First-principles data

Formula & Space group & Case & Theory & Remark & Formation enthalpy [eV] \\
\hline
CaCu$_{6}$As$_{2}$ & P4/mmm & Cu$_\text{As}^{0}$, pure-element reservoirs, 36-atom supercell & PBEsol & - & 0.88 \\
BaIrNiAs2 & I-4m2 & neutral Ni interstitial, 25-atom cell, from the pure elements & r2SCAN & - & 1.00 \\
LaCoIn$_{5}$ & P4/mmm & In$_\text{Co}^{0}$, pure-element reservoirs, 28-atom supercell & PBEsol & - & 1.01 \\
In$_{3}$Al$_{2}$AsSb$_{4}$ & C2 & V$_\text{Al}^{0}$, pure-element reservoirs, 30-atom supercell & HSE06 & doubtful: it includes the strain energy of another functional's geometry & 3.50 \\
Ga$_{6}$PSb$_{5}$ & Pmm2 & P$_\text{i}^{0}$, pure-element reservoirs, 24-atom supercell & PBEsol+D3 & doubtful: it includes the strain energy of another functional's geometry & 1.62 \\
SrLaCuTe$_{3}$ & P-1 & V$_\text{Sr}^{0}$, pure-element reservoirs, 36-atom supercell & SevenNet-0 (machine-learned potential) & - & 3.45 \\
PtPd & P-6m2 & neutral Pd-on-Pt antisite, 36-atom cell, Pt-rich & rev-vdW-DF2 & doubtful: it includes the strain energy of another functional's geometry & 0.01 \\
RbLiCl2 & P4/nmm & neutral Li interstitial, 32-atom cell, from the pure elements & SevenNet-0 (machine-learned potential) & - & -0.84 \\
TiTa$_{3}$V$_{8}$ & P3m1 & neutral vanadium-on-tantalum antisite (next to 3 Ta, 1 Ti and 12 V), pure-element reservoirs, 36-atom supercell & r2SCAN & - & 0.77 \\
La8RhGe5 & I-4 & neutral Rh-on-La antisite (9-fold site), 28-atom cell, from the pure elements & MACE-MPA-0 (machine-learned potential) & - & 1.42 \\
Au3Ag2Bi3 & P63/mcm & neutral Ag-on-Au antisite, 32-atom cell, from the pure elements & r²SCAN+SOC & doubtful: the cells may differ in a second way, such as a distortion that only some of them made, so their differences needn't come from the stated change & 0.07 \\
Cs$_{2}$AsTe$_{3}$ & P2$_{1}$/c & V$_\text{Cs}^{0}$ (7-fold site), pure-element reservoirs, 24-atom supercell & r²SCAN+D3(BJ) & - & 3.28 \\
CdHg3Zn4Te8 & Pmm2 & neutral Zn vacancy (site 1 of 3), 32-atom cell, from the pure elements & LDA & doubtful: it includes the strain energy of another functional's geometry & 1.83 \\
ordered Zr$_{3}$Ga$_{0.5}$Al$_{0.5}$ & P-6m2 & Al$_\text{Ga}^{0}$, pure-element reservoirs, 48-atom supercell & SG4 & doubtful: it includes the strain energy of another functional's geometry & 0.18 \\
Sr3HfAl2O9 & P-3m1 & neutral O vacancy (next to 1 Al and 1 Hf), 45-atom cell, from the pure elements & SevenNet-l3i5 (machine-learned potential) & - & 0.06 \\
Fe$_{4}$CoNi$_{7}$ & P-1 & Fe$_\text{Ni}^{0}$ (site 4 of 4), pure-element reservoirs, 24-atom supercell & PBEsol & - & 0.10 \\
PtNi$_{6}$AgAl$_{8}$ & Cmmm & Ni$_\text{Al}^{0}$ (8-fold site), pure-element reservoirs, 32-atom supercell & GAM & doubtful: it includes the strain energy of another functional's geometry & 1.02 \\
Y$_{2}$CoZn & Fm-3m & Co$_\text{Zn}^{0}$, pure-element reservoirs, 32-atom supercell & r2SCAN & doubtful: the cells may be in different spin or electronic states, so their differences needn't come from the stated change & -2.34 \\
La3Pd & Cmcm & neutral La vacancy (15-fold site), 24-atom cell, Pd-rich & HSE06 & doubtful: it includes the strain energy of another functional's geometry & 1.40 \\
Mg$_{3}$NbCo$_{8}$ & P3m1 & Nb$_\text{Co}^{0}$ (site 4 of 4), pure-element reservoirs, 36-atom supercell & MACE-MPA-0 (machine-learned potential) & - & 0.92 \\
Ti$_{4}$Ni$_{2}$P$_{3}$ & Amm2 & V$_\text{Ti}^{0}$ (site 2 of 3), pure-element reservoirs, 36-atom supercell & r²SCAN+rVV10 & - & 2.17 \\
Rb2AgAuH6 & I4/mmm & neutral Ag vacancy, 40-atom cell, from the pure elements & HSE06 & doubtful: it includes the strain energy of another functional's geometry & 1.69 \\
Zr2Ti3C5 & R-3m & neutral Ti-on-Zr antisite, 40-atom cell, from the pure elements & MACE-MPA-0 (machine-learned potential) & - & 0.04 \\
BaNi$_{2}$Cu$_{3}$ & Cmcm & V$_\text{Ba}^{0}$, pure-element reservoirs, 24-atom supercell & r2SCAN & - & 2.51 \\